Simulation summary

According to DFT-r2SCAN, K5Fe8Te10 in I4/m has a magnetic moment per atom of 0.00 μB per atom.
At the DFT-r2SCAN level, a (130) slab of lead tin oxide PbSn2O6 in #60 shows an ionization potential (IP) of 7.40 eV.
At the DFT-r2SCAN level, the barium magnesium zinc sulfide BaMgZnS3 in #31 shows a mean atomic volume of 25.5 Å³/atom.
At the r²SCAN+U level, the titanium tantalum oxide TiTaO4 in #113 shows a mean linear CTE at 300 K (r2SCAN+U, full QHA) of 3.6 ×10⁻⁶ K⁻¹, a fraction of the positive contribution to thermal expansion canceled by modes with negative Grüneisen parameters at 300 K (r2SCAN+U) of 14 % and a r2SCAN+U lattice thermal conductivity divided by linear CTE at 300 K of 2.92 MW/m.
At the r²SCAN+D4 level, PNS in #19 shows a modulus of rigidity of 28 GPa and a modulus of elasticity in tension of 68 GPa.
According to DFT-PBEsol, Li3CaMg2C3P3 in P-3m1 has a modulus of rigidity of 43 GPa and a modulus of elasticity in tension of 106 GPa.
According to DFT-r2SCAN, Cd2AuAlS4 in I-42m has a density of 5.20 g/cm³, a formation energy with respect to competing phases of 70 meV per atom and an atomization energy per atom of 3.39 eV atom⁻¹.
According to r²SCAN+rVV10, the yttrium selenide Y3Se4 in #221 has a density of 5.24 g/cm³, a formation energy with respect to competing phases of 93 meV per atom, an atomization energy per atom of 5.49 eV atom⁻¹ and a density of states at the Fermi energy of 0.21 per eV per atom.